Relaxed structures from a DFT study of these cases, among others:
- the reaction PbH* + F* + H2(g) → PbH2* + HF(g) at a top Pb atom (originally bonded to 7 F) on β-PbF2(111)
- the reaction PbH2* → Pb vacancy + PbH2(g) at a top Pb atom (originally bonded to 7 F) on β-PbF2(111)
- the reaction Pb* + 2 F* → Pb vacancy + PbF2(g) at a top Pb atom (originally bonded to 7 F) on β-PbF2(111)
- the reaction Pb* + 2 F* + 2 H2(g) → Pb vacancy + PbH2(g) + 2 HF(g) at a top Pb atom (originally bonded to 7 F) on β-PbF2(111)
- the etch reaction PbF2(s) + 2 H2(g) → PbH2(g) + 2 HF(g) of bulk PbF2 (Fm-3m)
- the reaction PbH* + F* + SiH4(g) → PbH2* + SiH3F(g) at a top Pb atom (originally bonded to 7 F) on β-PbF2(111)
- the reaction Pb* + 2 F* + 2 SiH4(g) → Pb vacancy + PbH2(g) + 2 SiH3F(g) at a top Pb atom (originally bonded to 7 F) on β-PbF2(111)
- a top Pb atom (originally bonded to 7 F) carrying 1 H (the surface has 1 F fewer) on β-PbF2(111)

They can include metastable forms and reference structures, such as a clean host or a free molecule. Learned potentials proposed many of the starting structures, and made any amorphous part.

A slab (52 F, 2 H and 27 Pb atoms), relaxed in r2SCAN+rVV10 with the first 18 atoms held:
81
Lattice="12.4969 0 0 6.2484 10.8226 0 0 0 27.5" pbc="T T F"
F 4.166 0.001 6.001
F 8.331 0.001 6
F 12.496 0.004 6
F 2.083 3.609 6.001
F 6.249 3.609 6
F 10.413 3.61 6.001
F 4.167 7.217 6
F 8.331 7.219 6
F 12.497 7.216 6.001
Pb 4.162 2.405 6.655
Pb 8.329 2.406 6.654
Pb 12.493 2.402 6.655
Pb 6.244 6.012 6.654
Pb 10.411 6.012 6.655
Pb 14.575 6.012 6.655
Pb 8.329 9.618 6.656
Pb 12.495 9.621 6.655
Pb 16.66 9.619 6.654
F 2.085 1.208 7.543
F 10.416 1.207 7.547
F 8.337 4.804 7.549
F 10.413 8.419 7.541
F 6.257 1.198 7.551
F 4.159 4.825 7.557
F 12.489 4.813 7.554
F 6.233 8.42 7.554
F 14.603 8.405 7.661
F 4.154 2.362 9.08
F 8.316 2.414 9.086
F 12.544 2.393 9.069
F 6.305 5.971 9.11
F 10.395 6.022 9.083
F 14.522 5.979 9.119
F 12.445 9.636 9.078
F 8.346 9.673 9.062
F 16.666 9.687 9.141
Pb 2.087 1.202 9.954
Pb 6.269 1.165 9.994
Pb 10.43 1.201 10.001
Pb 8.323 4.813 10.013
Pb 12.502 4.81 10.016
Pb 4.151 4.853 10.039
Pb 6.219 8.438 10.025
Pb 10.422 8.443 9.975
Pb 14.593 8.351 10.141
F 4.225 7.194 10.461
F 12.299 7.123 10.805
F 0.042 0.063 10.935
F 8.365 0.194 10.876
F 6.324 3.585 10.959
F 10.383 3.607 11.029
F 14.525 3.556 10.986
F 8.343 7.209 10.977
F 10.372 10.822 10.996
F 14.562 6.587 12.139
H 15.79 9.024 12.204
F 12.892 9.363 12.269
F 10.432 1.067 12.53
F 6.16 1.37 12.532
F 4.234 4.592 12.472
F 12.437 4.839 12.549
F 10.289 8.33 12.541
F 6.291 8.526 12.496
F 2.324 1.315 12.576
F 8.26 4.88 12.552
Pb 12.538 7.234 13.182
Pb 4.173 0.054 13.333
Pb 6.265 3.502 13.34
Pb 2.159 3.568 13.312
Pb 8.413 7.287 13.34
Pb 14.708 10.745 13.281
Pb 10.423 3.657 13.389
Pb 6.25 10.808 13.393
Pb 16.3 7.636 13.502
F 8.324 2.379 13.869
F 12.59 2.434 13.861
F 10.318 6.02 14.022
F 8.451 9.68 14.01
F 4.163 2.346 14.165
H 14.565 8.191 14.337
F 16.847 9.818 14.449

A slab (52 F, 2 H and 27 Pb atoms), relaxed in r2SCAN+rVV10 with the first 18 atoms held:
81
Lattice="12.4969 0 0 6.2484 10.8226 0 0 0 27.5" pbc="T T F"
F 4.166 0.001 6.001
F 8.331 0.001 6
F 12.496 0.004 6
F 2.083 3.609 6.001
F 6.249 3.609 6
F 10.413 3.61 6.001
F 4.167 7.217 6
F 8.331 7.219 6
F 12.497 7.216 6.001
Pb 4.162 2.405 6.655
Pb 8.329 2.406 6.654
Pb 12.493 2.402 6.655
Pb 6.244 6.012 6.654
Pb 10.411 6.012 6.655
Pb 14.575 6.012 6.655
Pb 8.329 9.618 6.656
Pb 12.495 9.621 6.655
Pb 16.66 9.619 6.654
F 2.077 1.207 7.545
F 8.336 4.805 7.55
F 10.42 8.419 7.538
F 6.25 1.211 7.554
F 10.409 1.213 7.552
F 12.498 4.804 7.561
F 6.237 8.414 7.553
F 14.588 8.407 7.561
F 4.161 4.837 7.652
F 4.147 2.344 9.069
F 8.325 2.389 9.083
F 12.487 2.376 9.084
F 6.325 6.011 9.119
F 14.53 5.983 9.127
F 10.422 6.059 9.066
F 8.391 9.606 9.054
F 12.452 9.631 9.078
F 16.66 9.691 9.106
Pb 10.416 8.421 9.948
Pb 2.113 1.208 9.978
Pb 6.223 1.236 9.986
Pb 10.411 1.197 10.01
Pb 8.332 4.828 9.993
Pb 12.5 4.806 10.023
Pb 6.245 8.393 10
Pb 14.609 8.386 10.048
Pb 4.086 4.868 10.163
F 16.682 7.289 10.482
F 14.403 3.484 10.778
F 6.444 3.531 10.859
F 8.388 7.235 10.931
F 12.494 0.024 10.988
F 8.327 0.087 10.967
F 10.401 3.571 11.022
F 12.439 7.199 10.978
F 10.395 10.771 11.002
F 15.133 5.647 12.13
F 4.148 2.902 12.198
H 5.447 5.608 12.199
F 8.263 4.886 12.547
F 6.261 8.364 12.511
F 14.427 8.586 12.478
F 1.951 1.134 12.554
F 6.335 1.09 12.556
F 10.434 1.089 12.558
F 12.471 4.796 12.559
F 10.621 8.544 12.569
Pb 2.174 3.668 13.21
Pb 6.212 3.693 13.245
Pb 0.085 0.086 13.344
Pb 8.233 0.068 13.343
Pb 12.511 7.282 13.306
Pb 10.441 10.769 13.336
Pb 10.445 3.611 13.39
Pb 8.328 7.207 13.368
Pb 4.601 6.785 13.532
F 8.317 2.407 13.893
F 10.457 6.102 13.946
F 12.423 2.311 14.031
F 8.436 9.644 13.997
F 12.431 9.654 14.15
F 4.071 4.657 14.41
H 6.419 6.263 14.39

A slab (52 F, 2 H and 27 Pb atoms), relaxed in r2SCAN+rVV10 with the first 18 atoms held:
81
Lattice="12.4969 0 0 6.2484 10.8226 0 0 0 27.5" pbc="T T F"
F 4.166 0.001 6.001
F 8.331 0.001 6
F 12.496 0.004 6
F 2.083 3.609 6.001
F 6.249 3.609 6
F 10.413 3.61 6.001
F 4.167 7.217 6
F 8.331 7.219 6
F 12.497 7.216 6.001
Pb 4.162 2.405 6.655
Pb 8.329 2.406 6.654
Pb 12.493 2.402 6.655
Pb 6.244 6.012 6.654
Pb 10.411 6.012 6.655
Pb 14.575 6.012 6.655
Pb 8.329 9.618 6.656
Pb 12.495 9.621 6.655
Pb 16.66 9.619 6.654
F 6.249 1.205 7.546
F 8.34 4.809 7.545
F 6.243 8.417 7.538
F 10.414 8.415 7.543
F 2.074 1.212 7.554
F 10.418 1.209 7.552
F 4.162 4.818 7.553
F 12.498 4.811 7.556
F 14.586 8.411 7.568
F 4.157 2.367 9.099
F 8.322 2.394 9.11
F 12.493 2.408 9.108
F 6.276 5.989 9.103
F 10.42 6.013 9.108
F 14.558 6.013 9.12
F 8.346 9.64 9.094
F 12.464 9.645 9.107
F 16.657 9.652 9.115
Pb 2.074 1.201 10.01
Pb 6.237 1.201 10.016
Pb 10.414 1.204 10.02
Pb 4.169 4.832 10.019
Pb 8.335 4.812 10.019
Pb 12.497 4.814 10.017
Pb 6.242 8.409 10.022
Pb 10.406 8.423 10.011
Pb 14.605 8.399 10.031
F 4.196 7.203 10.66
F 12.468 0.042 10.949
F 6.235 3.644 10.941
F 14.558 3.581 10.948
F 8.335 7.171 10.917
F 12.471 7.231 10.905
F 4.152 0.016 10.954
F 10.449 3.621 10.966
F 14.579 10.8 10.954
H 14.746 8.079 12.415
F 6.253 1.199 12.5
F 10.359 1.223 12.516
F 2.08 1.259 12.534
F 8.347 4.778 12.501
F 4.068 4.901 12.504
F 12.533 4.86 12.524
F 6.401 8.517 12.454
F 10.429 8.454 12.494
Pb 8.325 0.114 13.392
Pb 2.078 3.528 13.376
Pb 10.426 3.636 13.392
Pb 6.236 3.686 13.387
Pb 8.266 7.233 13.397
Pb 12.438 7.225 13.37
Pb 6.224 10.769 13.404
Pb 10.423 10.817 13.394
Pb 16.359 7.242 13.464
F 4.121 2.425 14.023
F 12.514 2.417 14.006
F 12.526 9.592 13.996
F 8.306 2.391 14.07
F 6.395 5.939 14.11
F 10.445 6.021 14.053
F 8.332 9.671 14.087
F 16.579 9.667 14.112
H 14.682 6.343 14.319

A molecule (2 H and 1 Pb atoms), relaxed in r2SCAN+rVV10:
3
pbc="F F F"
Pb 0.462 -0.198 0.714
H 0.047 1.36 -0.187
H -0.508 -1.162 -0.527
